{"compound": "(10-14)-oriented MgCl₂ surface", "system": "top Mg atom (originally bonded to 5 Cl) carrying 1 SCH3 (the surface has 1 Cl fewer), 1.56 nm² supercell", "method": "r²SCAN+rVV10", "atomic charge of Mg from Bader analysis [e]": 1.73, "net Bader charge of all ligands [e]": -0.83, "outward shift of the Mg atom [angstrom]": 0.00, "shortest bond length between the Mg atom and the surface [angstrom]": 2.38, "remaining back-bond count of the Mg atom to the surface": 4}